- Ge3Si4 (space group R3m): r2SCAN meta-GGA cell volume per atom 21.2 Å³ per atom
- AlCoIrTi (space group F-43m), at 12 GPa: HSE06 hybrid DFT cell volume per atom 12.8 Å³ per atom